First-principles data

HfSn<sub>3</sub>Zr<sub>4</sub>C<sub>2</sub> [Fmmm, No. 69] / DFT-r2SCAN / formation energy: 0.05 eV/atom
CaF<sub>2</sub> [Pnma, No. 62] / DFT-PBEsol / formation energy: -3.91 eV/atom; vs observed: CaF2 (Fm-3m): formation enthalpy -1219.6 kJ/mol
Y4AuZn [P4/mmm] / rSCAN (remark: doubtful: it includes the strain energy of another functional's geometry) / formation energy: -0.42 eV/atom
SrZn<sub>2</sub>SiAs [I4mm, No. 107] / DFT-r2SCAN / formation energy: -0.44 eV/atom
Rb<sub>2</sub>MnF<sub>5</sub>Br [I4mm, No. 107] / DFT-PBEsol / formation energy: -2.45 eV/atom
HfZr<sub>4</sub>Se<sub>10</sub> [P-3m1, No. 164] / DFT (LDA) (remark: doubtful: it includes the strain energy of another functional's geometry) / formation energy: -1.33 eV/atom
Au<sub>10</sub>ZnAg [C2/m, No. 12] / DFT-r2SCAN / formation energy: -0.07 eV/atom
IrAg7 [Fm-3m] / DFT-r2SCAN / formation energy: 0.17 eV/atom